formula & space group & case & theory & remark & result \\
\hline
ordered PtSe$_{1.75}$Te$_{0.25}$ & - & sheet & DFT (r2SCAN) & doubtful & IP 5.80 eV \\
ordered GaTe$_{0.5}$Se$_{0.5}$ & P$\bar{3}$m1 & - & PET-OMAD-S+D3(BJ) (machine-learned potential) & - & atomic volume 25.4 Å3/atom \\
tetragonal hafnia & - & Hf$_{\mathrm{i}}^{0}$ center, biaxially strained by +2.25% in the (001) plane, supercell of 24 atoms, hafnium-rich & SevenNet-0 (machine-learned potential) & - & energy of formation 5.11 eV \\
PbSiAs$_2$ & R3m & - & SevenNet-0+D3(BJ) (machine-learned potential) & without LO-TO splitting & highest Γ-point phonon frequency 388 cm-1 \\